Computed values

When Pb3Mg2O8 (C2/m) is calculated with HSEsol, the net spin moment is 0.00 μ_B/atom.

When Co₂SnBr₆ (#107) is calculated with r2SCAN+rVV10, the net spin moment is 0.00 μ_B/atom.

When Zn₂Nb₂Se₅ (#143) is calculated with r2SCAN+rVV10 (remark: the magnetic order is undecided), the net spin moment is 0.07 μ_B/atom.

We ran r²SCAN on ScWCu₂C (#166) and found that its net spin moment is 0.00 μ_B/atom.

When ordered Rb₀.₂₅K₀.₅Li₀.₂₅Ge₀.₅Si₀.₅ (#59) is calculated with r²SCAN, the net spin moment is 0.00 μ_B/atom.

When MnNi2Bi (P4/mmm) is calculated with r2SCAN+rVV10, the net spin moment is 0.00 μ_B/atom.

We ran r²SCAN on SrCa₂BiN₃ (#121) and found that its net spin moment is 0.00 μ_B/atom.

When Ni2WO6 (P-3) is calculated with r2SCAN+U, the net spin moment is 0.00 μ_B/atom.